formula & symmetry & functional & bare plasma frequency ω$_{pl}$ [eV] & root-mean-square Fermi velocity [×10⁵ m/s] & product of electrical resistivity ρ and carrier mean free path λ [×10⁻¹⁶ Ω m²] & lowest Drude plasma frequency [eV] & max. plasma freq. [eV] & best-axis ρλ [×10⁻¹⁶ Ω m²] \\
\hline
orthorhombic Al$_{3}$Au$_{2}$Ba & Cmcm, No. 63 & r²SCAN & 2.99 & 6.11 & 35.5 & 2.19 & 3.43 & 27.0 \\
orthorhombic La$_{3}$N$_{2}$Se & Cmcm, No. 63 & r²SCAN & 1.64 & 2.59 & 52.4 & 1.54 & 1.78 & 40.3 \\
monoclinic Zr$_{5}$HfN$_{6}$ & C2/m, No. 12 & r²SCAN & 7.62 & 9.18 & 8.11 & 7.43 & 7.82 & 7.71 \\
monoclinic AlCa$_{4}$P & P2/c, No. 13 & r²SCAN & 1.19 & 2.29 & 88.3 & 0.55 & 1.40 & 62.0 \\